{"formula": "dried amorphous SiO2, with strained, exposed Si and 1.4 free OH per nm²", "case": "reaction O-H* + HfCl4 → O-HfCl3* + HCl (first ligand exchange), periodic surface cell, 1.45 nm²", "xc": "r2SCAN+rVV10", "remark": "one patch of a glass that a learned potential made", "H-Cl distance at the transition state (a bond that the reaction forms) [Å]": 1.43, "Hf-O distance at the transition state (a bond that the reaction forms) [Å]": 2.04, "O-H distance at the transition state (a bond that the reaction breaks) [Å]": 1.39, "Hf-Cl distance at the transition state (a bond that the reaction breaks) [Å]": 2.77, "lower bound on the transition state's imaginary frequency [cm-1]": 384}